Simulation summary

clean (100) facet of the cubic polymorph of TaN (distorted structure), Si atom (bonded to O and 3 C) of intact adsorbed SiMe3(OMe), 0.65 nm⁻² coverage; r2SCAN+rVV10 (remark: the thin slab distorts; the surface is metastable, as it has a lower form; at best metastable, as a reacted form is lower); r(Si-O): 1.71 Å; min. Si-C bond distance: 1.86 Å; longest Si-C bond distance: 1.87 Å; vertical offset Δz from the highest non-H atom of the pre-adsorption surface: 2.8 Å
(2×1)-reconstructed Si(100) surface with one Si–OH and one Si–H per dimer, all Si–OH on the same side of the row, surface Si atom (bonded to O and 2 Si, and to Cl of the adsorbate; 1.5 Å below the adsorbate-free surface's top heavy atom) beside reacted GeCl4 (split into Cl3Ge (on Si) and Cl (on Si)), 0.85 nm⁻² coverage; r2SCAN+rVV10 (remark: the surface is metastable, as it has a lower form; includes a rearrangement of the slab; other products may be lower); r(Si-O): 1.65 Å; d_min(Si–Si): 2.32 Å; longest Si–Si bond length: 2.35 Å; silicon–chlorine bond distance to the adsorbate: 2.08 Å